DFT results

(010) BeS3Zn2 surface (space group Imm2), 21.9 Å film by LDA (remark: doubtful: the result may owe much to the strain of another method's geometry) -> theoretical direct band gap 2.645 eV
SnSi4C (space group Imm2), (100) surface, 3.6 Å film by r²SCAN -> mean nearest-neighbor separation 2.083 Å, slab thickness between the outermost nuclei 4.419 Å, shortest interatomic contact 1.772 Å
Pt3TaTeSe7, sheet by GGA-PBEsol -> near-Fermi-level density of states (DOS, window half-width ≈ 0.4 eV) 0.409 states/eV per atom
FeMn4Ni5 (space group C2/m), neutral vacancy on the manganese sublattice (V_{Mn}) (next to 2 Fe, 4 Mn and 8 Ni), 30-atom cell, from the pure elements by HSE (remark: doubtful: it includes the strain energy of another functional's geometry) -> formation energy E_f 1.15 eV
CuInSSe (space group Cc) by LDA -> Hill shear modulus 26.48 GPa, aggregate Young's modulus Y (VRH) 71.07 GPa, largest normal-mode wavenumber at the simulation cell's Brillouin-zone center 318.9 cm-1, ΔE_mix vs. I-42d CuInSe2 and I-42d CuInS2 1.464 meV per atom, isotropic Poisson ratio (VRH) 0.342, speed of sound (longitudinal, polycrystalline) 4.480 km/s
Nb2MoSe2Te4 (space group P3m1), S substituting for Se (site 1 of 2), 1 in 8 by r2SCAN+rVV10 (remark: doubtful: the cells may differ in a second way, such as a distortion that only some of them made, so their differences needn't come from the stated change) -> near-Fermi-level density of states (DOS, window half-width ≈ 0.4 eV) 0.599 states/eV per atom
AuCaLaSn (space group F-43m), neutral gold-on-lanthanum antisite (Au_{La}), 32-atom cell by optB86b-vdW -> theoretical HOMO-LUMO energy gap ΔE_HL 0.000 eV
Pd2Pt2Sn, thin (100)-oriented layer, about 9 Å thick ({100} on the underlying tetragonal axes), with Co for the outermost Pd by HSE -> net spin moment 0.40 μB/atom
ordered Zr0.5Ti0.5Se1.5Te0.5 (space group P3m1), neutral vacancy on the tellurium sublattice (V_{Te}), 54-atom cell, from the pure elements by HSE06+D3(BJ) (remark: doubtful: it includes the strain energy of another functional's geometry) -> formation energy E_f 2.64 eV
(001) Nb2Ni7 surface (space group C2/m), 11.7 Å film by HSE (remark: doubtful: it includes the strain energy of another functional's geometry) -> E_surf 2.44 J/m²
Hf2Ru (space group P4/mmm), (101) surface, 12.3 Å film by GGA-PBEsol -> near-Fermi-level density of states (DOS, window half-width ≈ 0.2 eV) 0.819 states/eV per atom
Ag2CaSe4Te (space group Imma) by LDA -> near-Fermi-level density of states (DOS, window half-width ≈ 0.4 eV) 0.455 states/eV per atom
scheelite-type LuO4V, selenium substituting for oxygen (Se_{O}), 12.5% Se by r2SCANh+SOC -> theoretical widest band gap in the vicinity of the Fermi level 2.163 eV, theoretical HOMO-LUMO energy gap ΔE_HL 2.163 eV; vs lab value: undoped LuO4V (I41/amd): band gap = 3.8 eV (single crystal)
Ag2AuLa6 (space group P-3m1) by MS1 (remark: doubtful: it includes the strain energy of another functional's geometry) -> ΔH_f -0.28 eV/atom
(100) AsSn surface (space group I4mm), 4.0 Å film by r²SCAN -> near-Fermi-level density of states (DOS, window half-width ≈ 0.2 eV) 1.114 states/eV per atom
AlCo5NbTi (space group P4/mmm), neutral vacancy on the niobium sublattice (V_{Nb}), 32-atom cell by r²SCAN -> average outward breathing displacement of the defect's nearest neighbours -0.064 Å, greatest distance moved by any host atom 0.071 Å
Zr2PtS6 (space group P-3m1), neutral Pt vacancy, 36-atom cell by PBEsol0 -> theoretical widest band gap in the vicinity of the Fermi level 1.579 eV, theoretical HOMO-LUMO energy gap ΔE_HL 1.579 eV
(101) GeHf2 surface (space group I4/mcm), 4.1 Å film by LDA -> near-Fermi-level density of states (DOS, window half-width ≈ 0.2 eV) 1.084 states/eV per atom
InPtRh2 (space group P4/mmm), zinc substituting for indium (Zn_{In}), 1 in 8 by AM05 -> near-Fermi-level density of states (DOS, window half-width ≈ 0.4 eV) 0.972 states/eV per atom
AgCo7Cu2Ni2 (space group Cm), neutral vacancy on the cobalt sublattice (V_{Co}) (site 2 of 7), 36-atom cell, from the pure elements by GGA-PBEsol -> formation energy E_f 1.43 eV
(100) CoRhScSi2 surface (space group I-4m2), 7.7 Å film by r²SCAN -> mean nearest-neighbor separation 2.376 Å, slab thickness between the outermost nuclei 6.051 Å, shortest interatomic contact 2.216 Å
GeHf2NiSi (space group C2/m) by r²SCAN -> unit cell dimension a 9.729 Å, unit-cell parameter b 3.879 Å, lattice parameter c 9.518 Å, crystal density 10.81 g cm⁻³, mean nearest-neighbor separation 2.468 Å, cell angle beta (conventional cell) 117.9 degrees
Hg3Y (space group P63/mmc) by TM -> near-Fermi-level density of states (DOS, window half-width ≈ 0.4 eV) 0.525 states/eV per atom
MgO4Se (space group I-4) by HSE -> theoretical widest band gap in the vicinity of the Fermi level 6.335 eV, theoretical HOMO-LUMO energy gap ΔE_HL 6.335 eV
(010) Al2Pt3ZnZr3 surface (space group Amm2), 6.1 Å film by HSEsol+SOC (remark: doubtful: it includes the strain energy of another functional's geometry) -> E_surf 2.39 J/m²
(010) Hf2NTi surface (space group Immm), 8.1 Å film by r2SCAN+SOC -> work function Φ 3.38 eV
(100) CoH3Sc surface (space group Cmcm), 3.4 Å film by LDA -> highest spin magnetic moment among all atomic sites 0.804 μ_B
(001) As4Fe surface (space group C2/m), 9.3 Å film by optPBE-vdW -> near-Fermi-level density of states (DOS, window half-width ≈ 0.2 eV) 0.645 states/eV per atom
TiTaAl2C4 (space group C2/m), (010) surface, 6.2 Å film by LDA -> electron affinity 5.20 eV
(001) GaIr2Ti8 surface (space group C2/m), 11.9 Å film by HISS -> near-Fermi-level density of states (DOS, window half-width ≈ 0.2 eV) 0.517 states/eV per atom
NiRh (space group I41/amd) by HSEsol -> average band velocity magnitude at E_F 3.989 10⁵ m/s
CoNi4Pt5 (space group P4/mmm), zinc substituting for platinum (Zn_{Pt}) (site 2 of 3), 20% Zn by LDA -> near-Fermi-level density of states (DOS, window half-width ≈ 0.4 eV) 1.363 states/eV per atom, near-E_F spin polarization -21.06 %, total magnetic moment per cell 4.078 μ_B, highest spin magnetic moment among all atomic sites 1.777 μ_B